DFT results

Calculations on the cubic PdAl (110) surface in P2₁3 (6.9 Å film) with MACE-MPA-0 (machine-learned potential) yield a surface energy of 1.58 J/m².